Calculated properties

PET-MAD-S 1.6+D3(BJ) (machine-learned potential) predicts that YSc2AlN4 (P2/m) has a lowest zone-centre optic mode frequency (negative when imaginary) of -136.4 cm⁻¹.
DFT (LDA) gives Mn3Pt (P63/mmc) (+1.5% uniaxial strain along [1-100]) an a-axis length of 5.167 Å, a unit-cell parameter c of 3.952 Å, a ρ of 13.21 g/cm3, a mean nearest-neighbor separation of 2.382 Å, a distance from manganese to the closest atom in its first coordination shell of 2.324 Å and a longest Mn–neighbour distance in the first coordination sphere of 2.839 Å.
DFT-PBEsol predicts that YLuSi2O7 (C2) (+0.75% uniaxial strain along [010]) has an E(ε) − E(0) of 0.203 meV per atom and a tension-positive uniaxial stress of 0.836 GPa.
PET-OMAD-S+D3(BJ) (machine-learned potential) predicts that Al3PAsSb (P3m1) (-1% uniaxial strain along [11-20]) (remark: without LO-TO splitting) has a highest phonon wavenumber at q = 0 (without LO–TO splitting) of 432 cm⁻¹.
PBE+U predicts that orthorhombic Al<sub>8</sub>Ga<sub>2</sub>Fe<sub>2</sub>Gd (Cmcm, #63) has a maximum site-projected spin moment of 6.920 μB.
DFT-PBEsol predicts that tetragonal ZnNaAs (P4/nmm, #129) has a shear modulus (VRH average) of 23.38 GPa, an E<sub>VRH</sub> of 59.17 GPa, a c<sub>11</sub> of 100.4 GPa, a c<sub>12</sub> of 15.45 GPa and a c<sub>13</sub> of 21.21 GPa.
DFT-PBE predicts that orthorhombic auric sulfide (Fdd2, #43) (remark: doubtful: the gap is so narrow that the bands may be crossed or inverted) has a calculated bandgap of 0.09 eV.
PBE+U gives monoclinic Ga<sub>2</sub>Ni<sub>2</sub>SrO<sub>7</sub> (C2/c, #15) an a-axis length of 13.85 Å, a b-axis length of 9.326 Å, a unit-cell parameter c of 5.675 Å and a β (conventional cell) of 107.8 °.
DFT-PBE predicts that zinc oxide (+1.6% uniaxial strain along [1-100]) has a lowest zone-centre optic mode frequency (negative when imaginary) of 90.53 cm⁻¹.
DFT-PBE gives a nanosheet of ordered Bi<sub>2</sub>Se<sub>0.5</sub>Te<sub>2.5</sub> (-1% uniaxial strain along a shortest lattice vector) an in-plane strain perpendicular to the loading direction of 0.276 %.
optB88-vdW predicts that rhombohedral ordered AlSe<sub>0.5</sub>S<sub>0.5</sub> (R3m, #160) has a hole eff. mass (directional harmonic avg.) of 0.504 m0, a shear modulus (VRH average) of 17.92 GPa, an E<sub>VRH</sub> of 45.02 GPa, a c<sub>11</sub> of 96.98 GPa and a c<sub>12</sub> of 25.28 GPa.
DFT-PBEsol gives trigonal ordered GaP<sub>0.5</sub>As<sub>0.5</sub> (P3m1, #156) (remark: without LO-TO splitting) a highest phonon wavenumber at q = 0 (without LO–TO splitting) of 350 cm⁻¹.